DFT results

Sr₂GeS₄ in Ama2, orthorhombic / r²SCAN / shear modulus G: 19 GPa / elastic modulus (E): 49 GPa
Ca₅Rh₁₄B₁₀ (113) surface in Fmmm, orthorhombic / r²SCAN / workfunction: 3.72 eV